α-cristobalite SiO2(101) with 4.9 single silanols per nm², surface O atom (bonded to H and Si, and to Y of the adsorbate; donating an H bond to O; 0.1 Å below the adsorbate-free surface's top heavy atom) beside the adsorbed product of the step O-H* + YCp3 → O-Y(C5H5)2* + CpH, coverage 0.61 per nm²; PBEsol ΔSCF on r²SCAN+rVV10 geometries (remark: its lab check passed, but had no case like this; the product may have lower forms); binding energy Eb of the oxygen 1s level with respect to the vacuum level of the surface without adsorbates (calibrated to one measured line): 538.94 eV; O 1s CLS relative to the substrate component: 0.99 eV
amorphous HfO2 surface at a coverage of 6.7 OH per nm², surface O atom (bonded to H and Hf, and to Al of the adsorbate; donating an H bond to O; 0.2 Å below the adsorbate-free surface's top heavy atom) beside the adsorbed product of the step O-AlMe2* + H2O → O-AlMe(OH)* + CH4 (earlier: AlMe3 monomer binds at O-H and loses Me as CH4), 0.84 nm⁻² coverage; PBEsol ΔSCF on r²SCAN+rVV10 geometries (remark: its lab check passed, but had no case like this; one small patch, and a learned potential made the glass; the product may have lower forms); binding energy Eb of the oxygen 1s level with respect to the vacuum level of the surface without adsorbates (calibrated to one measured line): 536.27 eV; O 1s CLS relative to the substrate component: 1.76 eV